First-principles data

We ran r²SCAN on Ag_Zr substitutional defect in amorphous Zr41Si11N48 (mean over sites) (remark: not checked against measurements; a learned potential made the glass; some hops differ from the host atom's; some hops don't start from their lowest state; sites were chosen for an easy hop of the host's atom) and found that its binding energy to a neighbouring Zr vacancy (positive if they attract) is -0.65 eV and its activation energy of the vacancy hop relative to Zr's own (barrier difference less binding) is -0.82 eV.
We ran r²SCAN on Bi_Zr substitutional defect in amorphous Ni50Zr50 (mean over sites) (remark: not checked against measurements; a learned potential made the glass; only 2 sites gave a value; sites were chosen for an easy hop of the host's atom) and found that its binding energy to a neighbouring Zr vacancy (positive if they attract) is 0.09 eV and its barrier to hop into a neighbouring Zr vacancy is 0.17 eV.